[r2SCAN] Cu3Pd4La2 in Cmce, orthorhombic: real part of the dielectric constant at a wavelength of 633 nm = 1.0, optical dielectric constant (imaginary part, 633 nm) = 22
[r2SCAN] IrCaGe in P2_1/c, monoclinic: real part of the dielectric constant at a wavelength of 633 nm = 1.4, optical dielectric constant (imaginary part, 633 nm) = 15
[r2SCAN] CoZr2Hf in Pnma, orthorhombic: real part of the dielectric constant at a wavelength of 633 nm = -0.78, optical dielectric constant (imaginary part, 633 nm) = 24
[r2SCAN+rVV10] ScY2Se4 in Imma, orthorhombic: real part of the dielectric constant at a wavelength of 633 nm = 4.8, optical dielectric constant (imaginary part, 633 nm) = 1.1